formula; symmetry; system; theory; remark; result
rhombohedral W4C3; R-3m; at the lattice parameters of V4C3; DFT-PBEsol; -; calculated electronic band gap 0.00 eV
tetragonal PbTe2; I4/mcm; -; DFT-r2SCAN; -; heat of formation -0.27 eV/atom
rhombohedral Ni3N2; R-3c; -; AM05; -; density of states within about 0.2 eV of the Fermi energy 1.107 states/eV per atom
BaNi3; R-3m; -; MACE-MPA-0 (machine-learned potential); -; lowest ω_opt(Γ) (< 0 if imaginary) 52.51 cm^-1
cubic Ag4CuIn; F-43m; -; DFT (LDA); -; density of states within about 0.2 eV of the Fermi energy 0.336 states/eV per atom
monoclinic Mg4HgPbSe4Te2; Cm; biaxially strained by -1.5% in the (010) plane; DFT-HSE06; -; "first-shell Te bond distance (max.) 3.131 Å; strain along the (010) plane normal 1.808 %"
tetragonal RhCo6Pt; P4/mmm; biaxially strained by -1.5% in the (100) plane; DFT-PBEsol; -; "unit-cell edge length c 7.076 Å; density 11.76 g/cm3; mean nearest-neighbour distance 2.498 Å; distance from rhodium to the closest atom in its first coordination shell 2.489 Å; first-shell Rh bond distance (max.) 2.550 Å; strain along the (100) plane normal 1.815 %"
LaPdPb; P-6m2; -; DFT-r2SCAN; -; "density 9.625 g/cm3; mean nearest-neighbour distance 2.985 Å; unit cell dimension a 4.817 Å; unit-cell edge length c 3.886 Å; mean Pb-site bond distance (CN = 3) 2.781 Å"
TiMoS2Te2; P-6m2; -; r2SCAN+rVV10; -; heat of formation -0.85 eV/atom
Hf2Pt2Co2ZnGa; P-4m2; +2.25% uniaxial strain along [110]; DFT-PBEsol; -; "density of states within about 0.2 eV of the Fermi energy 0.581 states/eV per atom; spin polarization near the Fermi level -7.58 %; largest atomic spin magnetic moment 0.852 μ_B; ΔE vs. the undeformed cell -2.423 meV/atom; σ (uniaxial, tension positive) -1.867 GPa"
CoRu2Pd; P4/mmm; -; DFT-PBEsol; -; "density of states within about 0.2 eV of the Fermi energy 1.358 states/eV per atom; ⟨v_F⟩ 3.349 10⁵ m/s; spin polarization near the Fermi level -1.40 %; shear modulus (VRH average) 141.7 GPa; Young's modulus (Voigt–Reuss–Hill average) 364.3 GPa; c11 479.6 GPa"
orthorhombic Al4SiO4; Cmc2_1; -; DFT-HSE06; -; "absorption edge at α = 10 μm⁻¹ 4.632 eV; reflectivity R(λ = 589 nm) 11.01 %; refractive index at 589 nm 1.993; k (589 nm) 0.000; refractive index at 193 nm 1.741; k (193 nm) 1.643"
orthorhombic C4H5NO3; P2_12_12_1; -; MS1; doubtful; hole eff. mass (directional harmonic avg.) 8.121 m_0
SrPtSbAs; P-1; -; DFT-PBEsol; -; V/N 24.0 Å³/atom
orthorhombic Ti2Pd2GaSb; Ama2; -; DFT-HSE06; -; calculated electronic band gap 0.89 eV
orthorhombic IrTl2PO8; Cmmm; -; DFT-HSE06; doubtful: the run may have ended in a false, metastable or unconverged electronic or spin state; net spin moment 0.16 Bohr magnetons per atom